{"formula": "oxalic acid cleavage of the Ge-O bond in Ge(OH)3-OGe(OH)3, a cluster model of GeO2, in aqueous solution", "case": "microsolvated by 3 extra waters, 1 mol/L etchant, associative route", "xc": "ωB97M-V/SMD//B3LYP-D4", "remark": "this method missed its lab check", "G(TS4) − G(separated reactants) for H transfer at 25 °C [kJ mol⁻¹]": 13.1, "Gibbs free energy of the fourth intermediate (adduct) relative to the separated reactants at 25 °C [kJ mol⁻¹]": 7.7, "free energy of TS5 (2 H transfers) relative to isolated reactants at 25 °C [kJ mol⁻¹]": 26.2, "ΔG for forming the fifth intermediate, an adduct, from the separate reactants at 25 °C [kJ mol⁻¹]": 17.7, "G(product complex) − G(separated reactants) at 25 °C [kJ mol⁻¹]": 7.7}
{"formula": "Si–O bond cleavage in the silicon oxynitride cluster model Si(NH2)2(OH)-OSiH3 by H3PO4 together with H3O⁺ in aqueous solution", "case": "with 3 extra water molecules treated explicitly, 1 mol L⁻¹ preassembled etchant, via an associative pathway", "xc": "ωB97M-V/SMD//B3LYP-D4", "remark": "this method missed its lab check; in ωB97M-V/SMD it lies below a neighboring minimum, so is no barrier from that side", "G(TS4) − G(separated reactants) for H transfer at 25 °C [kJ mol⁻¹]": -24.1, "ΔG(TS6) vs. separated reactants, H transfer, T = 25 °C [kJ mol⁻¹]": -76.2, "Gibbs free energy of TS7 relative to separated reactants (H transfer, 25 °C) [kJ mol⁻¹]": -59.9}
{"formula": "the aqueous cleavage of the Zr-O bond of ZrF3-OSi(OH)3 (a cluster model of a silicate of Zr) by HF with H3O⁺", "case": "3 further explicit waters, etchant at 1 mol/L, its parts already together, a path on which the metal first binds the new group", "xc": "PBE0-D3(BJ)/SMD//B3LYP-D4", "remark": "this method missed its lab check; includes the metal's uptake of water; the metal may hold too few waters; forms with a further bridge, which can be much lower, were left out", "ΔG(TS4) vs. separated reactants (Zr–O cleavage, 25 °C) [kJ mol⁻¹]": -33.3, "G(product complex) − G(separated reactants) at 25 °C [kJ mol⁻¹]": -54.4}
{"formula": "hydrolytic Si–O bond scission by water alone in aqueous SiF3-OZr(OH)3 (a molecular model of zirconium silicate)", "case": "pure water, 3 explicit water molecules added, via the associative pathway", "xc": "r2SCAN-D4/SMD//B3LYP-D4", "remark": "this method missed its lab check; in ωB97M-V/SMD it lies below a neighboring minimum, so is no barrier from that side; includes the metal's uptake of water; the metal may hold too few waters; forms with a further bridge, which can be much lower, were left out", "G(TS4) − G(separated reactants) for H transfer at 25 °C [kJ mol⁻¹]": -30.2}
{"formula": "aqueous cleavage of the Si-O bond of Si(OSi(OH)3)F2-OSi(OH)3 (a cluster model of SiO2) by HF2⁻", "case": "microsolvated by 3 extra waters, 1 mol/L etchant, associative route", "xc": "LC-ωPBE-D3(BJ)/SMD//B3LYP-D4", "remark": "this method missed its lab check", "ΔG(TS4) vs. separated reactants (Si–O cleavage, 25 °C) [kJ mol⁻¹]": 7.8, "G(product complex) − G(separated reactants) at 25 °C [kJ mol⁻¹]": -17.9}